DFT results

* Ir [Fm-3m], Mg on Ir's site at the coherent twin boundary on (111): r²SCAN (remark: this method missed its lab check) Δγ per 1% of sites (dilute random solution estimate) -9.2 mJ/m²
* Re (rhenium) [P6₃/mmc, no. 194], Mo_Re at the (0001) I2 stacking fault: r²SCAN (remark: this method missed its lab check) Δγ per 1% of sites (dilute random solution estimate) -15.3 mJ/m²
* Ru [Fm-3m], Nb on Ru's site at the intrinsic stacking fault on (111): r2SCAN (VASP) (remark: this method missed its lab check) Δγ per 1% of sites (dilute random solution estimate) 1.3 mJ/m²
* Cu (copper) [Fm3̄m, no. 225], Fe_Cu at the (111) extrinsic stacking fault: r²SCAN (remark: this method missed its lab check; an electronic state is unsure) Δγ per 1% of sites (dilute random solution estimate) 1.4 mJ/m²
* InP [F-43m], Bi on P's site at the coherent twin boundary on (111), a rotation twin, charge 0: r2SCAN (VASP) (remark: not checked against measurements; no larger than its uncertainty) change in the fault energy per 1% of sites (of the P sites, estimated for a dilute random solution) 0.1 mJ/m²
* BAs (boron monoarsenide) [F4̄3m, no. 216], substitutional P solute on the As site at a coherent (111) twin boundary, rotation twin, q = 0: r2SCAN (VASP) (remark: not checked against measurements; no larger than its uncertainty) change in the fault energy per 1% of sites (of the As sites, estimated for a dilute random solution) 0.0 mJ/m²
* Al [Fm-3m], Cu on Al's site at the intrinsic stacking fault on (111): r2SCAN (VASP) (remark: this method missed its lab check) Δγ per 1% of sites (dilute random solution estimate) 3.5 mJ/m²
* Os (osmium) [P6₃/mmc, no. 194], Zn_Os at the (0001) I2 stacking fault: r²SCAN (remark: this method missed its lab check; the reference site may not be converged) Δγ per 1% of sites (dilute random solution estimate) -31.8 mJ/m²
* Zr [P63/mmc], Ga on Zr's site at the I2 stacking fault on (0001): r²SCAN (remark: this method missed its lab check) Δγ per 1% of sites (dilute random solution estimate) -16.0 mJ/m²
* Ti (titanium) [P6₃/mmc, no. 194], Mg_Ti at the (0001) I2 stacking fault: r²SCAN (remark: this method missed its lab check; this method probably overstates the magnetism) Δγ per 1% of sites (dilute random solution estimate) -14.0 mJ/m²
* GaAs (gallium monoarsenide) [F4̄3m, no. 216], substitutional Bi solute on the As site at a coherent (111) twin boundary, rotation twin, q = 0: r2SCAN (VASP) (remark: not checked against measurements; no larger than its uncertainty) change in the fault energy per 1% of sites (of the As sites, estimated for a dilute random solution) 0.0 mJ/m²
* Rh (elemental rhodium) [Fm3̄m, no. 225], substitutional Hf on the Rh site at the (111) intrinsic stacking fault: r²SCAN (remark: this method missed its lab check) Δγ per 1% of sites (dilute random solution estimate) -18.1 mJ/m²
* Ag [Fm-3m], Bi on Ag's site at the intrinsic stacking fault on (111): r2SCAN (VASP) (remark: this method missed its lab check) Δγ per 1% of sites (dilute random solution estimate) -2.6 mJ/m²
* Au (gold) [Fm3̄m, no. 225], substitutional Fe on the Au site at the (111) intrinsic stacking fault: r²SCAN (remark: this method missed its lab check; an electronic state is unsure) Δγ per 1% of sites (dilute random solution estimate) 1.7 mJ/m²
* Pt (platinum) [Fm3̄m, no. 225], substitutional Au on the Pt site at the (111) intrinsic stacking fault: r²SCAN (remark: this method missed its lab check) Δγ per 1% of sites (dilute random solution estimate) -3.0 mJ/m²
* Hf [P63/mmc], Te on Hf's site at the I2 stacking fault on (0001): r²SCAN (remark: this method missed its lab check) Δγ per 1% of sites (dilute random solution estimate) -35.5 mJ/m²
* Ge [Fd-3m], Si on Ge's site at the coherent twin boundary on (111), charge 0: r2SCAN (VASP) (remark: not checked against measurements; no larger than its uncertainty) Δγ per 1% of sites (dilute random solution estimate) -0.2 mJ/m²
* InSb [F-43m], As on In's site at the intrinsic stacking fault on (111), charge 0: r2SCAN (VASP) (remark: not checked against measurements; the reference site may not be converged; no larger than its uncertainty) change in the fault energy per 1% of sites (of the In sites, estimated for a dilute random solution) -0.4 mJ/m²